Simulation summary

[derived from AMSET without the carriers' screening of phonons (r²SCAN's bands fitted to HSE06's, with spin-orbit coupling), and from the phonons' Boltzmann equation (r²SCAN)] Cu2MgSiSe4 (Pmn21): figure of merit zT at 600 K and optimal electron doping, with κl scaled from its 300 K value = 0.19
[DFT (r2SCAN)] Zr2TaC2 (C2/c, no. 15): mass per unit volume = 8.71 g/cm³, cohesive energy of the solid = 7.73 eV/atom, D(EF) = 0.32 per eV per atom
[HSE06 with spin-orbit coupling where it matters, averaged at 300 K] Ga3PSe3 (R3m, no. 160): average effective mass of holes with the HSE06 hybrid functional = 0.43 m_e
[r²SCAN, quasi-harmonic to first order] LaGaOSe2 (Pca21): r²SCAN orientation-averaged coefficient of linear thermal expansion at 300 K = 10.4 10⁻⁶/K, mean linear CTE (300–1000 K, r2SCAN) = 10.9 10⁻⁶/K, r2SCAN-calculated mean Grüneisen constant at 300 K = 0.99, (∂P/∂T)_V at 300 K (r2SCAN) = 1.71 MPa/K
[hybrid DFT (HSE06)] CuMoO4-III: theoretical smallest direct gap = 3.37 eV, theoretical band gap including spin-orbit coupling = 3.33 eV
[r²SCAN+U, at 300 K with vibrations] popovite (Cu5O2(AsO4)2): atomic volume at 300 K with phonon contributions (r2SCAN+U) = 11.71 Å³/atom
[Boltzmann equation in r²SCAN+rVV10, with Ag's mass set to 63.5] AgAlTe2 (I-42d), temperature: 300, mass of: Ag, mass: 63.5: orientation-averaged phonon thermal conductivity at 300 K from the Boltzmann transport equation using r²SCAN and a modified mass for one element = 2.20 W m⁻¹ K⁻¹, phonon thermal conductivity κph in the highest-κ direction at 300 K, from the Boltzmann equation with r2SCAN and a modified mass for one element = 2.29 W m⁻¹ K⁻¹, r2SCAN BTE phonon thermal conductivity κph in the direction of poorest heat conduction at 300 K, with one element assigned a different mass = 2.02 W m⁻¹ K⁻¹, lattice thermal conductivity anisotropy κ_max/κ_min at 300 K with one element's mass changed (BTE, r2SCAN) = 1.13, orientationally averaged lattice thermal conductivity κl at 300 K with monoisotopic elements and mass substitution on one species (Peierls–Boltzmann equation, r2SCAN) = 2.21 W m⁻¹ K⁻¹, average frequency-normalised phonon broadening at 300 K from Boltzmann transport in r2SCAN with a modified mass for one element = 2.28 %
[optB88-vdW] CaGa (Cmcm, no. 63): heat of formation = -0.55 eV/atom
[AMSET without the carriers' screening of phonons (r²SCAN's bands fitted to HSE06's, with spin-orbit coupling)] Sn7GeO16 (Immm, no. 71): electron mobility at 900 K (AMSET) = 26 cm²/(V s), maximum n-type power factor at 900 K (AMSET) = 2.8 μW/(cm K²), Seebeck coefficient calculated with AMSET at 900 K and an electron concentration of 10¹⁹ cm⁻³ = -239 μV K⁻¹, peak n-type ZT at 900 K with an assumed lattice thermal conductivity = 0.20, AMSET electron mobility along the second-best axis at 900 K = 23 cm²/(V s), polar optical phonon scattering rate of electrons in the pure crystal at 900 K = 268.1 per ps
[r²SCAN+D4] orthorhombic GeS (Pnma): κ_lat along the highest-conductivity axis (T = 300 K, r2SCAN+rVV10) = 10.8 W m⁻¹ K⁻¹
[r²SCAN+rVV10] beta-PbO, (100) slab: surface energy γ = 0.19 J m-2
[DFT (r2SCAN)] CsSmCdSe3 (Cmcm) (remark: 4f moments left out): net magnetic moment μ = 0.00 μB/atom
[HSEsol] ZnBeTe2 (P-4m2, no. 115): heat of formation = -0.52 eV/atom
[a fit to the RPA's screening (on r²SCAN's bands)] BaTiO3 (Amm2): screening wave vector = 1.44 Å⁻¹
[DFT (r2SCAN)] Ti2As3Se (P4mm, no. 99): heat of formation = -0.74 eV/atom
[r²SCAN+U] NiIn2GeO6 (P21/c): mass per unit volume = 7.24 g/cm³, E_hull (compound itself excluded from the hull) = 51 meV atom⁻¹